Calculated properties

GGA-PBEsol run on ZnO (P63mc), wurtzite structure, in uniaxial strain normal to (11-20), lateral lattice held (remark: not checked against measurements; in r2SCAN an instability sets in before the peak) finished: ideal strength under uniaxial strain (first maximum of the true stress) = 26.3 GPa, engineering strain at the peak of the tensile stress–strain curve = 21 %